PBEsol ΔSCF on r2SCAN+rVV10 geometries run on bare Mo(110), surface Mo atom (bonded to H and 10 Mo, and to Ge of the adsorbate; level with the adsorbate-free surface's top heavy atom; one of 3 alike) beside reacted GeH4 (split into GeH (on Mo) and 3 × H (on Mo)), coverage 0.89 per nm² (remark: its lab check passed, but had no case like this; other products may be lower) finished: core-level Mo 3d5/2 binding energy (from the Fermi level, calibrated to one measured line) = 227.69 eV, core-level Mo 3d5/2 binding-energy shift (relative to the substrate's own line) = -0.21 eV
a mean-field microkinetic model on rev-vdW-DF2 (worse than guessing on published processes) run on thermal ALD of Ru on Ru(10-15) from Ru(EtCp)2, then O3, doses: 10 Pa for 2 s then 100 Pa for 10 s, with 5 s purges (remark: this model missed its lab check; every site acts as a step edge in the model; the precursor already loosens a ligand as it lands; the model has no sink for the precursor's carbon, so any that stays limits growth; no sign that the precursor is stable; saturation is unsure, as dense layers rebuild the surface; rests on which adsorbates are assumed to crowd each other; the precursor may go on decomposing, so the real window may end far lower; the film may be impure) finished: highest temperature of the ALD window (scanned from 50 to 400 °C) = 400 °C